Computed values

1. a Si dangling bond (backed by three Si) near the interface of HfO2/SiO2 on Si(001), 0.6 Å into the Si from interface 4, the lower (001) face of Si against SiO2, total charge 0, reaction: Si• + NH3 → Si-NH2 + H: r²SCAN + transition-state theory with a kT/h prefactor (remark: one path at one site in one model; the released atom ends up bonded, not free; the bonds that change differ from those named; the products have a lower arrangement; not checked against measurements) log10 of the backward rate constant in s⁻¹, including ZPE correction, at 125 °C 9.7, log10 of the backward rate constant in s⁻¹, including ZPE correction, at 400 °C 11.2
2. O-vacancy defect near the interface of an amorphous SiO2 film on amorphous InGaZnO4 (model #2), 5.3 Å into the amorphous SiO2 from interface 2, total charge +1, reaction: among the atoms of Si-H-Si, a step that breaks O-Si and Si-H and forms Si-Si and O-H: r²SCAN + transition-state theory with a kT/h prefactor (remark: one path at one site in one model; a more direct path may be much lower; an end point may not be fully relaxed; may include a change elsewhere in the stack; more than one step, with one saddle converged; the products have a lower arrangement; not checked against measurements) log10 of the backward rate constant in s⁻¹, including ZPE correction, at 125 °C -2.3, log10 of the backward rate constant in s⁻¹, including ZPE correction, at 400 °C 4.1
3. regular Si-O bond near the interface of HfO2/SiO2 on Si0.75Ge0.25(001) strained to Si, 0.5 Å into the amorphous SiO2 from interface 1, the upper (001) face of Si0.75Ge0.25 against SiO2, total charge 0, reaction: Si-O + H2 → Si-H + H-O: r²SCAN+rVV10 + transition-state theory with a kT/h prefactor (remark: one path at one site in one model; may include a change elsewhere in the stack; not checked against measurements) log10 of the backward rate constant in s⁻¹, including ZPE correction, at 125 °C 4.0, log10 of the backward rate constant in s⁻¹, including ZPE correction, at 400 °C 7.9
4. a regular Si-O bond near the interface of SiO2 on the polar faces of 4H-SiC, 0.1 Å into the amorphous SiO2 from interface 1, the Si face, (0001), of 4H-SiC against SiO2, total charge 0, reaction: Si-O + H2 → Si-H + H-O: r²SCAN + transition-state theory with a kT/h prefactor (remark: one path at one site in one model; not checked against measurements) log10 of the backward rate constant in s⁻¹, including ZPE correction, at 125 °C 4.8, log10 of the backward rate constant in s⁻¹, including ZPE correction, at 400 °C 8.3
5. O-vacancy defect near the interface of an amorphous HfO2 film on amorphous InGaZn4O7, 1.0 Å into the amorphous HfO2 from interface 1, total charge 0, reaction: the O vacancy + H2 → 2 H on its cations: RPBE + transition-state theory with a kT/h prefactor (remark: one path at one site in one model; not checked against measurements) log10 of the backward rate constant in s⁻¹, including ZPE correction, at 125 °C -3.7, log10 of the backward rate constant in s⁻¹, including ZPE correction, at 400 °C 3.3
6. a Si dangling bond (backed by two O and one Si) near the interface of SiO2 on Si(001) (model 2), 0.9 Å into the amorphous SiO2 from interface 1, total charge 0, reaction: Si-H + HF → Si-F + H2: HSE06 + transition-state theory with a kT/h prefactor (remark: one path at one site in one model; not checked against measurements) log10 of the backward rate constant in s⁻¹, including ZPE correction, at 125 °C -21.8, log10 of the backward rate constant in s⁻¹, including ZPE correction, at 400 °C -7.4
7. threefold-coordinated Ge atom with one dangling bond and three O neighbours, near the interface between GeO2 and Ge(001), 3.7 Å into the amorphous GeO2 from interface 2, total charge 0, reaction: Ge-H + H2O → Ge-OH + H2: RPBE + transition-state theory with a kT/h prefactor (remark: one path at one site in one model; the products have a lower arrangement; not checked against measurements) log10 of the backward rate constant in s⁻¹, including ZPE correction, at 125 °C -8.3, log10 of the backward rate constant in s⁻¹, including ZPE correction, at 400 °C 0.6
8. a Ge dangling bond (backed by three Si) near the interface of SiO2 on relaxed Si0.75Ge0.25(001), 0.5 Å into the Si0.75Ge0.25 from interface 2, total charge 0, reaction: Ge• + H2 → Ge-H + H: LC-ωPBE + transition-state theory with a kT/h prefactor (remark: one path at one site in one model; the released atom ends up bonded, not free; the same calculation in HSE06 missed its lab check) log10 of the backward rate constant in s⁻¹, including ZPE correction, at 125 °C -3.3, log10 of the backward rate constant in s⁻¹, including ZPE correction, at 400 °C 3.6